DFT results

| crystal | space group | theory | remark | magnetic moment [μB/atom] |
|---|---|---|---|---|
| YCu5Si3 | Pnma | DFT-r2SCAN | - | 0.00 |
| Y3MgN | Pm-3m | DFT-r2SCAN | - | 0.00 |
| PKU-5 (Al4B6O15) | - | r2SCAN+rVV10 | - | 0.00 |
| In2SnSe | I-42d | r2SCAN+rVV10 | - | 0.00 |
| Ba2CuHgO4 | P4/mmm | DFT-r2SCAN | - | 0.00 |
| SrNdCuS3 | Pnma | r2SCAN+rVV10 | 4f moments left out | 0.00 |
| V5C2 | C2/m | DFT-r2SCAN | - | 0.00 |
| CrZr7O16 | P1 | DFT-r2SCAN | the magnetic order is undecided | 0.08 |
| Sm3Hg5In | P63/mcm | DFT-r2SCAN | 4f moments left out | 0.00 |
| Sc2Rh5Si | Cmmm | DFT-r2SCAN | - | 0.00 |
| ScHf2Sn | Cmcm | r2SCAN+rVV10 | - | 0.00 |
| MgCdZnMnTi4O12 | P1 | r2SCAN+U | - | 0.00 |
| Sc5SiSe4 | I4/m | DFT-r2SCAN | - | 0.00 |
| LuNiGa | Pnma | DFT-r2SCAN | - | 0.00 |
| ThCCl | C2/m | r2SCAN+D4 | - | 0.00 |
| La4Pt2I | R-3m | r2SCAN+rVV10 | - | 0.00 |